Calculated properties

Calculations on a free-standing (010) slab of polar orthorhombic (Pca21) Hf0.5Zr0.5O2 with 6 cation layers (P_s along c, interleaved Hf and Zr atomic layers, double-sided HF adsorption, 1 per side per 27 Å² cell) with r2SCAN+rVV10 (remark: not checked against measurements) yield an effective coordination number in cation layer 1 from the surface, averaged over both faces of 5.8, an effective coordination number in cation layer 2 from the surface, averaged over both faces of 6.8 and an effective coordination number in cation layer 3 from the surface, averaged over both faces of 6.8. Calculations on a t-ZrO2 (112) slab in vacuum (P42/nmc, 8 cation layers) (planes indexed using lattice constants 3.6, 3.6, 5.2 Å, after adsorption of 1 HCl on each face of the 37 Å² cell) with r2SCAN+rVV10 (remark: not checked against measurements; it may have no barrier to the lower form; sensitive to the arrangement of H; only metastable) yield an eff. coordination no., cation layer 1 from the higher-vacuum-level side of 5.6, an eff. coordination no., cation layer 2 from the higher-vacuum-level side of 6.0, an eff. coordination no., cation layer 3 from the higher-vacuum-level side of 6.8, an eff. coordination no., cation layer 4 from the higher-vacuum-level side of 6.5, an eff. coordination no., cation layer 5 from the higher-vacuum-level side of 6.5 and an eff. coordination no., cation layer 6 from the higher-vacuum-level side of 6.8. Calculations on a free-standing (101) film of 3 cation layers cut from non-polar orthorhombic (Pbcn) HfO2 (indexed on a 4.9 × 5.7 × 5.2 Å cell, bare) with r2SCAN+rVV10 (remark: not checked against measurements; the film left that phase as it relaxed, and what it became depends on the search) yield an effective coordination number in cation layer 1 from the surface, averaged over both faces of 4.8 and an effective coordination number in cation layer 2 from the surface, averaged over both faces of 5.5.